According to HSE06, the neutral V$_{\mathrm{Y}}$ defect (site 1 of 2) in NbO$_8$TaY$_2$ (space group C2) (cell size N$_{atoms}$ = 24) (remark: doubtful: the cell, or its vacuum, may be too small for this result) has a theoretical width of the largest electronic gap close to E$_F$ of 2.279 eV and a theoretical gap between the highest occupied and lowest unoccupied levels of 1.342 eV.
At the GGA-PBEsol level, the neutral V$_{\mathrm{S}}$ defect (next to 1 Hg and 3 Zn) in Hg$_2$S$_3$SeZn$_2$ (space group P3m1) (32-atom cell, μ$_i$ = μ$_i$(pure element)) shows a defect formation enthalpy ΔH$_f$ of 2.2 eV.
According to GGA-PBE, Ca2Pb3Sn3 (space group P-4m2) has a theoretical VBM–CBM gap of 0.0 eV.
According to GGA-PBE, InSe$_2$Ta(11-20) (space group P-6m2) (8.5 Å thick film) has a workfunction of 4.3 eV.